Simulation summary

According to the Bethe-Salpeter equation (on r²SCAN's bands), Cs2AlBrF4 (space group P4/mmm) has a binding energy of the lowest singlet exciton by the Bethe-Salpeter equation of 0.902 eV, a height of the first bright exciton above the lowest singlet of 0.000 meV, a total oscillator strength of the first bright exciton of 0.65 per nm³ and a height of the lowest singlet exciton above the lowest triplet of 59.6 meV.
According to the Bethe-Salpeter equation (on r²SCAN's bands), RbHSO4 (space group P1) (gap: G0W0) has a binding energy of the lowest singlet exciton by the Bethe-Salpeter equation of 1.604 eV, a height of the first bright exciton above the lowest singlet of 737 meV, a total oscillator strength of the first bright exciton of 0.16 per nm³, a best-polarised oscillator strength of the first bright exciton of 0.5 per nm³ and a height of the lowest singlet exciton above the lowest triplet of 308.8 meV.
According to the Bethe-Salpeter equation (on r²SCAN's bands), cubic RhKCs<sub>2</sub>Cl<sub>6</sub> (space group Fm-3m) has a binding energy of the lowest singlet exciton by the Bethe-Salpeter equation of 2.415 eV and a height of the lowest singlet exciton above the lowest triplet of 424.3 meV.
At the the Bethe-Salpeter equation (on r²SCAN's bands) level, triclinic C<sub>4</sub>H<sub>2</sub>N<sub>2</sub>S<sub>2</sub> (space group P-1) shows a binding energy of the lowest singlet exciton by the Bethe-Salpeter equation of 1.406 eV and a splitting between the lowest singlet and triplet excitons of 1404.6 meV.